DFT results

Formula & Symmetry & System & Functional & Result & expt. \\
\hline
Sc3TiN4 & Pm-3m, #221 & under uniaxial strain of +3% in the [111] direction & PBEsol & lattice parameter along the a axis 4.421 Å; mass per unit volume 4.593 g/cm³; average nearest-neighbor distance 2.210 Å; min. Sc–1NN distance 2.210 Å; longest Sc bond length in the first coordination shell 2.210 Å; average lateral strain -0.530 % & - \\
rutile GeO2 & - & - & PBEsol & lattice parameter along the a axis 4.426 Å; unit-cell parameter c 2.887 Å; mass per unit volume 6.144 g/cm³; average nearest-neighbor distance 1.885 Å & a = 4.4, c = 2.87 Å (C4 (rutile) type), density = 6.2777 g/cm³ (rutile, 298 K, X-ray density) \\